Computed values

[DFT-r2SCAN] copper phosphide (CuP2) [P2_1/c, No. 14], (100) surface plane: ionization energy = 4.23 eV
[r2SCAN+rVV10] SbPS4 [P-1, No. 2], (011) surface plane: ionization energy = 6.32 eV
[r2SCAN+rVV10] TeSe [P3_121, No. 152], (10-10) surface plane: ionization energy = 5.14 eV
[r2SCAN+rVV10] Ba2CaB6O12 [R-3, No. 148], (01-15) surface plane: ionization energy = 5.89 eV
[DFT-r2SCAN] orthorhombic BaSi2, (001) surface plane: ionization energy = 3.27 eV
[DFT-r2SCAN] olivine-type Ca2SiS4, (121) surface plane: ionization energy = 5.58 eV
[DFT-r2SCAN] calcium arsenide (CaAs2) [Pna2_1, No. 33], (110) surface plane: ionization energy = 4.68 eV
[DFT-r2SCAN] Mg2HgZnS4 [I-42m], (102) surface: ionization energy = 6.46 eV